DFT results

With PET-MAD (a learned potential), we obtain for Si hopping along O-Si⁴⁺-O in amorphous SiO2, model A (around 80: Si-O-Si 138° and 171°) a formation energy with respect to the atom in crystalline silicon of 3.74 eV and a reaction energy of the hop of 0.204 eV.
Calculations on P migration along O-Si⁴⁺-O at the Si(110)/SiO₂ interface under -2.0% strain (model C, around site 28, Si-O-Si angles 142° and 130°) with PET-MAD (a learned potential) yield a formation energy with respect to the atom in crystalline silicon of 5.59 eV and a reaction energy of the hop of -1.26 eV.
Calculations on Ge hopping along Si¹⁺-Ge(for Si¹⁺)-O at a Si(110)/SiO2 interface, model D (entry 17: Si-Si 2.40 Å, Si-O-Si 128°) with PET-MAD (a learned potential) yield a formation energy with respect to the atom in crystalline silicon of 2.26 eV and a reaction energy of the hop of 0.000 eV.